Crystal	Symmetry	System	Functional	Calculated smallest direct gap [eV]
MgZn3Se2STe	Cm	-	TPSSh	2.012
NaGaSiO4	I-4	-	HSE06	6.288
Mg2NaAlTe4	I-42m	-	DD-PBE0	3.366
Sc2GaN3	P2/m	at the lattice parameters of Sc2AlN3	r²SCAN	1.002